{"compound": "BaInAu2Zn", "space_group": "I-4m2", "method": "MACE-MPA-0 (machine-learned potential)", "frequency of the lowest Γ-point optical mode (negative values denote imaginary frequencies) [cm^-1]": 48.24}
{"compound": "BiO3Sc", "space_group": "R-3", "method": "GGA-PBEsol", "frequency of the lowest Γ-point optical mode (negative values denote imaginary frequencies) [cm^-1]": 94.76, "directionally averaged lattice thermal conductivity κ_L at 300 K [W/mK]": 2.799, "300 K lattice thermal conductivity (LTC) transverse to the c axis [W/mK]": 3.000, "κ_L along the c axis at 300 K [W/mK]": 2.398, "κ_l,avg (300 K, no isotope scattering) [W/mK]": 2.800}
{"compound": "FePt2Ni", "space_group": "P4/mmm", "method": "HSEsol", "frequency of the lowest Γ-point optical mode (negative values denote imaginary frequencies) [cm^-1]": 108.5}
{"compound": "Ca2LiOP", "space_group": "P4/mmm", "method": "MACE-MPA-0 (machine-learned potential)", "frequency of the lowest Γ-point optical mode (negative values denote imaginary frequencies) [cm^-1]": 86.77}